DFT results

[DFT (PBEsol)] Al2B3N5 (I-4m2): calculated smallest direct gap = 3.142 eV